Simulation summary

Crystal & Symmetry & Case & Functional & Result \\
\hline
CaRb$_{7}$SbTe$_{3}$ & No. 71 & - & DFT-HSE06 & calculated least direct gap 1.41 eV; calculated band gap with spin-orbit coupling 1.33 eV \\
LaO$_{2}$H$_{2}$F & No. 11 & - & DFT-HSE06 & calculated band gap 6.3 eV \\
Mg$_{2}$Bi$_{3}$Br$_{4}$ & No. 143 & - & r2SCAN+rVV10 & volume 32 Å³ per atom \\
Be$_{8}$RuGe$_{7}$P$_{16}$ & No. 81 & (102) slab & DFT-r2SCAN & surface energy 1.2 J/m² \\
Nb$_{4}$AlN$_{5}$ & No. 194 & neutral point defect V$_{Al}$ & DFT-r2SCAN & change of the net moment by a vacancy 0.00 μB \\
ScHfN & R3m & - & DFT (LDA) & formation energy -1.5 eV per atom \\
half-Heusler FeTaSb & No. 216 & (100) slab, no spin & r2SCAN+rVV10 & surface energy 2.9 J/m² \\
ordered Ge$_{0.125}$Si$_{0.875}$ & No. 186 & (10$\bar{1}$0) slab & DFT-r2SCAN & work function 4.8 eV \\